Simulation summary

Crystal	Case	Theory	Remark	Result
zinc blende SiGe	H_i–O_i, ordered-alloy cell, spin magnetization 0 μB with defect charge +1 and 1 μB with defect charge 0, defect charge +1 taken in a metastable atomic arrangement	HSE06 hybrid DFT	one charge is never the lowest (negative U); such energies were too low in their lab check	vertical emission energy for radiative capture of an electron by the defect in charge state +1 0.26 eV; vertical hole photoionization energy of the defect in charge state +1 0.83 eV
ZnTe (F-43m) with Na on 3.12% of the Zn sites (5.6×10²⁰ cm⁻³)	periodic array of neutral dopants, at the undoped r2SCAN+rVV10 lattice	r2SCAN meta-GGA	not checked against measurements	spin–orbit coupling (SOC) contribution to the depth of E_F below the valence band top for the pure host with rigid bands at the same hole density 0.132 eV
amorphous GaZnO_x (Ga/Zn = 1/2)	O atom (bonded to 1 Ga and 3 Zn; 3.70 Å from the defect) at interstitial H (charge -1; as a hydroxyl; nearest metals Ga at 2.5 Å, Zn at 2.6 Å, Zn at 2.7 Å, Zn at 2.8 Å and Ga at 2.8 Å)	HSE06 on r2SCAN geometries	such values missed their lab check; a learned potential made the glass; metals trap two of the electrons, and in HSE06 such forms are almost never as stable as charge +1	¹⁷O quadrupole coupling C_Q (eQV_zz/h) -2.83 MHz
surface-bound CHNH on aluminum-terminated NiAl(100)	-	rev-vdW-DF2	-	d_min(C–Al), adsorbate C to surface Al 2.04 Å; d_min(N–Al), adsorbate N to surface Al 1.99 Å; C–H bond length in the adsorbate 1.10 Å; C–N bond length in the adsorbate 1.53 Å; N–H bond length in the adsorbate 1.03 Å